Calculated properties

At the WC level, a slab model of the (101) surface of CdO (about 10 Å thick) shows an electron affinity (EA) of 4.89 eV.